HSE06 predicts that the (010) surface of MnFe2Ga (Immm) (10.0 Å film) has a work function Φ of 4.20 eV.
HSE06 gives a (100) slab of MgZr3N4 (I4/mmm) (9.0 Å thin film) (remark: doubtful) a work function Φ of 2.05 eV.
MS0 gives a (10-10)-oriented slab of Mg3La3PdIn2 (≈13-Å-thick layer with the outermost In substituted by Sn, indices in the ordered crystal's lattice basis) a work function Φ of 2.95 eV.
BEEF-vdW gives a (100) slab of YPt5Al2 (I4/mmm) (10.2 Å thin film) a work function Φ of 4.70 eV.
r2SCAN predicts that a (001) slab of Ag4Al7 (C2/m) (13.1 Å thin film) has a work function Φ of 4.34 eV.
LDA predicts that a 2D sheet of Mo2Se3Te (Pm) (1-layer-thick film) (remark: doubtful) has a work function Φ of 5.36 eV.
PBEsol predicts that a (111) slab of Pd6Zn2B (Fm-3m) (18.3 Å thin film) has a work function Φ of 4.92 eV.
PBEsol predicts that the (100) surface of Ca2Pt2Sn (Immm) (8.9 Å film) has a work function Φ of 3.76 eV.
optB88-vdW gives the (110) surface of CaYPt2 (Fm-3m) (9.7 Å film) a work function Φ of 2.73 eV.
r2SCAN predicts that a (100) film of La2AgSn2 (about 8 Å thick (on the ordered crystal's own axes), with Y for the outermost La) has a work function Φ of 3.23 eV.
PBEsol gives a (11-20) slab of La2PtSe (R-3m) (12.4 Å thin film) a work function Φ of 2.86 eV.
rev-vdW-DF2 gives a (001)-oriented slab of Ir2Rh (~11 Å thick) a work function Φ of 5.64 eV.
LDA gives a (010) slab of Al3B2P4As (Cm) (5.3 Å thin film) a work function Φ of 5.36 eV.
PBEsol predicts that a (101) slab of Sc5RhIn4 (P4/mmm) (12.5 Å thin film) has a work function Φ of 3.48 eV.
TM gives a (11-20) slab of BaAuGa2 (R-3m) (4.4 Å thin film) a work function Φ of 3.43 eV.
v2-sregTM predicts that a (110) slab of BaPtPdAl2 (Cmme) (8.9 Å thin film) has a work function Φ of 3.28 eV.